Task: estimate the PBE0-D3(BJ)//ωB97X-D3(BJ) result for the gas-phase ligand exchange TaH3Cp2 + SiH2Cl2 → TaH2Cp2Cl + SiH3Cl (remark: not checked against measurements).
Answer: reaction enthalpy at 298 K 10.3 kJ/mol

Q: What does HISS give for a regular Si-Si bond with added O near the interface of SiO2 on Si0.75Ge0.25(001) strained to Si (distance from interface 1 into the Si0.75Ge0.25: 1.6 Å) (remark: one site in one model; shallow levels aren't counted)?
A: The stable charge across the gap of Si0.75Ge0.25 is 0.00 e.

Task: estimate the rev-vdW-DF2 result for an adlayer of AlCl on Al-terminated D023-ZrAl3(110) (simulation cell of 1.47 nm² in the surface plane).
Answer: work function (0.7 per nm²) 4.49 eV, mean Bader charge per adsorbate (0.7 per nm²) -0.24 e, work function (2.7 per nm²) 5.32 eV, mean Bader charge per adsorbate (2.7 per nm²) -0.30 e, work function (4.1 per nm²) 5.29 eV and mean Bader charge per adsorbate (4.1 per nm²) -0.21 e

Q: What does r2SCAN meta-GGA give for a Ga atom (neighbours O at 1.84, 1.85 and 1.87 Å; H at 1.58 Å; nearest metal Ga at 2.90 Å; 1.58 Å from the defect) at an O vacancy with one H 3.0 Å away (charge -1; as H on metal; the missing O was bonded to 3 Ga; the metals nearest to the vacant site are Ga at 1.4 Å, Ga at 1.7 Å, Ga at 2.2 Å, Ga at 3.5 Å and Ga at 3.5 Å) in amorphous indium-gallium oxide (1:5 In:Ga) (remark: such values missed their lab check; a learned potential made the glass; metals trap two of the electrons, and in HSE06 such forms are almost never as stable as charge +1; includes a lasting rearrangement of the glass)?
A: The quadrupole coupling C_Q of ⁷¹Ga is 7.9 MHz and the field-gradient asymmetry η is 0.80.

Task: estimate the harmonic transition-state theory on optB88-vdW//rev-vdW-DF2 result for *AlF2 → *AlF + *F on NiAl(100) (Al-terminated) (remark: the same calculation in rev-vdW-DF2 missed its lab check on barriers).
Answer: log10 of the forward rate constant in s⁻¹ (200 °C) 8.9, log10 of the forward rate constant in s⁻¹ (300 °C) 9.7, log10 of the forward rate constant in s⁻¹ (400 °C) 10.1 and log10 of the backward rate constant in s⁻¹ (300 °C, per site at unit coverages) 5.9

Q: What does PBEsol on HSE06 geometries give for a hafnium–zirconium defect pair (HfSi–ZrSi) in alpha-quartz silica (charge -1, spin 1/2, about C1 symmetry, nucleus: Hf with 4 O at 1.92 to 1.95 Å, part of the defect, 3.06 Å from the atom with the most spin) (remark: a lower, rearranged state exists)?
A: The net spin on the atom (in its Voronoi cell) is 0.211 electrons.

Task: estimate the optB88-vdW//rev-vdW-DF2 result for cyclo[C(CHC)CCHCHCH] adsorbed on Al-terminated Ni2Al3(10-11) (remark: the same calculation in rev-vdW-DF2 missed its lab check).
Answer: formation energy (against CH4(g) and H2(g)) 7.24 eV

Task: estimate the RPBE//rev-vdW-DF2 result for the reaction AlH3(N(CH3)3)* → AlH3* + N(CH3)3* on Al-terminated γ-TiAl(110) precovered with 17.5 Al per nm² (simulation cell of 1.37 nm² in the surface plane).
Answer: activation barrier from the adsorbed reactant 0.81 eV, energy of the transition state relative to the gas-phase reactant 0.29 eV and energy of the transition state less that on the clean surface, both relative to the gas 0.50 eV

Q: What does DFT (PBEsol) give for AlGaS2Se in a single α-In2Se3-type layer with bottom-up stacking S, Al, Se, Ga, S (reversed state with the fourfold cation uppermost, in-plane lattice held at the polar value, polar state having the fourfold cation beneath) (remark: not checked against measurements)?
A: The calculated band gap is 1.23 eV.

Task: estimate the r²SCAN+rVV10 result for Ge(100)-(2×1), with one H on each dimer atom, after adsorbing 12.5 O per nm² (1.28 nm² cell) (remark: a rebuilt layer, which a real surface needn't reach; from a provisional projection).
Answer: mean ICOHP of the intact back bonds to Ge before the modification (surface Ge bonded to 3 O of the added atoms) -5.22 eV and mean ICOHP of the intact back bonds to Ge after the modification (surface Ge bonded to 3 O of the added atoms) -5.52 eV

Task: estimate the r²SCAN on HSE06 geometries result for a carbon–oxygen defect pair (CN–ON) in zinc-blende boron nitride (charge +1, spin 1/2, about C1 symmetry, nucleus: N with 4 B at 1.54 to 1.59 Å, 2.6 Å from the atom with the most spin).
Answer: quadrupole coupling eQVzz/h of ¹⁴N 0.46 MHz and net spin on the atom (in its Voronoi cell) 0.051 electrons

Q: What does HISS give for interstitial H near the interface of GeO2 on Ge(111) (2.2 Å into the amorphous GeO2 from interface 1, bonded to 1 O at charge +1, bonded to 1 O at charge -1, Fermi level at the VBM of Ge, against H2 molecules) (remark: one site in one model; not checked against measurements)?
A: The formation energy (charge +1) is -0.38 eV.

Task: estimate the optB88-vdW//rev-vdW-DF2 result for the reaction HCOOH* → HCO* + OH* on Ru(0001) precovered with 2.9 tmm per nm² (1.02 nm² cell, tmm: trimethylenemethane) (remark: the same calculation in rev-vdW-DF2 missed its lab check on clean surfaces' barriers; an adsorbed state may be short-lived).
Answer: reverse activation barrier from the separately adsorbed products 0.46 eV

Task: estimate the HSE06 on r²SCAN geometries result for an In atom (bonded to 5 O at 2.11 to 2.20 Å) in amorphous indium-zinc oxide (5:1 In:Zn) (quenched, defect-free, sample ID 3) (remark: such values missed their lab check, which had only other elements; a learned potential made the glass).
Answer: quadrupole coupling C_Q of ¹¹⁵In 150 MHz

Q: What does r²SCAN on HSE06 geometries give for an aluminum–fluorine defect pair (AlZr–FO) in monoclinic zirconia [#14] (charge +1, spin 1/2, on the O site with 3 Zr at a mean 2.09 Å, about C1 symmetry, nucleus: Al with 5 O at 1.85 to 1.98 Å, part of the defect, 2.93 Å from the atom with the most spin) (remark: a lower, rearranged state exists)?
A: The quadrupole coupling eQVzz/h of ²⁷Al is 9.74 MHz and the net spin on the atom (in its Voronoi cell) is -0.004 electrons.

Q: What does r²SCAN on HSE06 geometries give for an aluminum–iron defect pair (AlGa–FeGa) in hexagonal gallium nitride (charge 0, spin 5/2, about C1 symmetry, nucleus: Ga with 4 N at 1.94 to 1.95 Å, 3.2 Å from the atom with the most spin, mean of 2 alike) (remark: the isotropic part lacks core polarization; in a test radical the isotropic part was over 25% off the all-electron value)?
A: The isotropic ⁶⁹Ga hyperfine coupling a is 7.51 MHz and the axial ⁶⁹Ga hyperfine coupling b (A∥ = a + 2b) is 1.00 MHz.

Q: What does rev-vdW-DF2 give for CHCHC adsorbed on Ni-terminated δ-Ni2Si(100) (axes b < a < c) precovered with 15.3 Si per nm² (1.05 nm² cell) (remark: this method missed its lab check on clean surfaces)?
A: The formation energy (against CH4(g) and H2(g)) is 3.57 eV and the change in adsorption energy from the clean surface (positive if weaker) is -0.08 eV.

Task: estimate the r2SCAN meta-GGA result for substitutional F on the C site at the C-core 90° Shockley partial in SiC (silicon carbide) [#216] (Burgers vector 1/6⟨112⟩, line along ⟨110⟩, glide plane (111), core structure: glide set, with the double-period reconstruction, one defect per 12.3 Å of line) (remark: this method missed its lab check in Si; an electronic state is unsure).
Answer: binding energy to the dislocation (positive if they attract, Fermi level at mid-gap, charge +1 at the core and +2 in the bulk) 3.61 eV and binding energy to the dislocation (positive if they attract, charge +1) 3.62 eV

Q: What does RPBE give for Ga at the Mo Σ3 (111) symmetric tilt GB with [1-10] tilt axis (bcc) (solute concentration at the boundary of 1 atom/0.69 nm²) (remark: the same calculation in r2SCAN missed its lab check)?
A: The segregation energy from a substitutional site in bulk Mo (negative if bound) (most stable site) is -0.47 eV.

Q: What does r2SCAN meta-GGA give for an aluminum–hydrogen defect pair (Al(Si)–H(i)) in zircon (ZrSiO4) (charge-state-specific ground-state geometry) (remark: not checked against measurements)?
A: The relaxation volume (charge 0) is 5.7 Å³, the slope of the formation energy with tensile biaxial strain in the (001) plane (charge 0) is -59 meV/%, the slope of the formation energy with tensile strain under uniaxial stress along [100] (charge 0, minimum over orientations) is -59 meV/% and the slope of the formation energy with tensile strain under uniaxial stress along [100] (charge 0, maximum over orientations) is 2 meV/%.

Q: What does HSE06 (partly with r²SCAN force constants) + T-matrix give for interstitial cobalt (Co(i)) in alpha-alumina (q = +1, spin state 2S = 2) (remark: not checked against measurements; the defect's scattering is probably a little low; a charged defect's resonance can depend on the cell's size; leaves out scattering by the defect's spin or reorientation)?
A: The lowest resonant phonon-scattering frequency (sharp or broad, from the scattering phase shifts) is 5.4 THz.

Q: What does r²SCAN+rVV10 give for the reaction O-H* + Hf(NMe2)4 → O-Hf(NMe2)3* + HNMe2 (first ligand exchange) on hydroxylated monoclinic HfO2 (-111) with terminal OH, bridging OH and H2O densities of 2.3, 2.3 and 2.3 nm⁻² respectively (periodic cell with a 1.31 nm² cross section) (remark: not checked against measurements)?
A: The reaction energy (from the separated reactants to the separated products) is -2.41 eV, the reaction energy (from the separated reactants to the separated products, at the best site found) is -3.02 eV, the reaction energy (from the separated reactants to the adsorbed products, before desorption) is -2.99 eV and the desorption energy of the gaseous product is 0.58 eV.

Q: What does HSE06 on r²SCAN geometries give for an O atom (bonded to 2 Ga and 1 Zn at 1.82 to 2.06 Å) in amorphous In-Ga-Zn oxide (In:Ga:Zn = 1:4:1) (defect-free, quenched sample 8) (remark: such values missed their lab check; a learned potential made the glass)?
A: The quadrupole coupling C_Q of ¹⁷O is 6.13 MHz.

Q: What does r2SCAN meta-GGA give for an O atom (bonded to 2 In and 2 Zn; 3.83 Å from the defect) at interstitial H (charge -1; as H on metal; nearest metals Zn at 1.9 Å, In at 1.9 Å, Zn at 2.1 Å, Zn at 2.2 Å and In at 3.4 Å) in non-crystalline In–Ga–Zn oxide with [In]:[Ga]:[Zn] = 2:1:3 (remark: such values missed their lab check; a learned potential made the glass; usually not the lowest form at this charge; includes a lasting rearrangement of the glass)?
A: The quadrupole coupling C_Q of ¹⁷O is 2.38 MHz and the field-gradient asymmetry η is 0.81.

Task: estimate the rev-vdW-DF2//r²SCAN+rVV10 result for the reaction O(g) → O(surface) on clean Pd(111) surface after uptake of 11.4 O atoms/nm² (lateral cell area of 0.79 nm²) (remark: r2SCAN+rVV10 missed its lab check; a rebuilt layer, which a real surface needn't reach; its electronic state is in doubt; r2SCAN+rVV10's magnetism here may be an artefact).
Answer: mean reaction energy (from zero up to this coverage) -3.99 eV

Q: What does PBEsol on HSE06 geometries give for an oxygen–vacancy defect pair (OP–VGa) in zinc-blende gallium phosphide [#216] (charge -1, spin 1/2, about C1 symmetry, nucleus: P with 3 Ga at 2.33 to 2.37 Å, with the most spin) (remark: the isotropic part lacks core polarization; in a test radical the isotropic part was over 25% off the all-electron value)?
A: The isotropic ³¹P hyperfine coupling a is 403 MHz and the axial ³¹P hyperfine coupling b (A∥ = a + 2b) is 101 MHz.

Task: estimate the rev-vdW-DF2 result for Ir in place of one Si atom 5.1 Å below the Si-terminated C49-TiSi2(021) surface (axes a < c < b) (remark: this method missed its lab check on pure metals; the real surface would probably be partly covered by its own adatoms).
Answer: substitution energy (Ir taken from solid Ir, Si returned to solid Si) 0.21 eV

Task: estimate the ωB97M-V//ωB97X-D3(BJ) result for the reactant complex of the gas-phase protolysis Rh(cod)Cp + HBr → Rh(cod)Br + CpH (singlet; cod: 1,5-cyclooctadiene) (remark: not checked against measurements).
Answer: enthalpy at 298 K relative to the separated reactants -27.5 kJ/mol

Q: What does r²SCAN+rVV10 give for Mo(CO)6 adsorbed on Si(100)-(2×1) with one NH2 and one H per dimer, all NH2 on the same side of the row (adsorbed without dissociation, 0.85/nm²) (remark: not checked against measurements)?
A: The adsorption energy (negative if bound) is -0.49 eV.

Task: estimate the DLPNO-CCSD(T)/CBS//B3LYP-D4 plus ωB97M-V/SMD solvation result for the aqueous cleavage of the Si-Si bond of Si(SiH3)F2-SiH3 (a cluster model of silicon) by OH⁻ (no further explicit waters, etchant at 1 mol/L, associative path) (remark: this method missed its lab check; with so few waters the separated reactants lie too high, so the etchant seems too reactive).
Answer: Gibbs energy of the reactant complex relative to the separated reactants (25 °C) 18.5 kJ/mol, Gibbs energy of the first intermediate relative to the separated reactants (adduct, 25 °C) -101.3 kJ/mol, Gibbs energy of the second transition state relative to the separated reactants (Si-Si breaks, 25 °C) -68.9 kJ/mol, Gibbs energy of the second intermediate relative to the separated reactants (with the bond broken and a new group on the center, 25 °C) -82.5 kJ/mol and Gibbs energy of the product complex relative to the separated reactants (25 °C) -183.9 kJ/mol

Task: estimate the PBE0-D3(BJ)//ωB97X-D3(BJ) result for the bimolecular gas-phase exchange ZrF4 + BCl3 → ZrClF3 + BCl2F (remark: not checked against measurements).
Answer: transition-state enthalpy at 298 K (relative to the separated reactants, singlet path, step 2 of 2) -37.4 kJ/mol

Q: What does RPBE on r²SCAN+rVV10 geometries give for (001)-oriented polar orthorhombic ZrO2 (space group Pca2_1) between short-circuited (110)-oriented molybdenum electrodes (8 cation planes thick, bcc Mo strained to fit the film, abrupt single-domain model, polarization counted from cubic fluorite, with 1 O added for each outermost cation at its top interface, polarized toward the top interface) (remark: not checked against measurements)?
A: The shift of the top interface's electron barrier from the stoichiometric interface's is 0.03 eV.